V3MoO6 (R3); DFT-r2SCAN; formation energy -2.43 eV per atom
HfZr<sub>5</sub>C<sub>5</sub> (C2/m, No. 12), spin-unpolarized; DFT-r2SCAN; formation energy -0.94 eV per atom
GaPSe<sub>2</sub>S<sub>2</sub> (P222, No. 16); r2SCAN+rVV10; formation energy -0.38 eV per atom
Chevrel-phase AgMo<sub>6</sub>S<sub>8</sub>; DFT-r2SCAN; formation energy -0.75 eV per atom